{"formula": "near-interfacial V_O defect with one F atom added, a-ZrO2 on a-Al2O3", "case": "0.1 Å into the amorphous Al2O3 from interface 1", "xc": "TASK", "remark": "one site in one model; shallow levels aren't counted; the defect moves or rebonds away from this site; includes a wider rearrangement of the stack", "stable charge state at the a-ZrO2 VBM [e]": 2, "equilibrium charge state at E_F = E_C in a-ZrO2 [e]": -1}